GaHg2CsTe4(0 0 1) [I222], slab thickness = 4.7 Å by DFT (r2SCAN) -> specific surface energy 0.12 J/m^2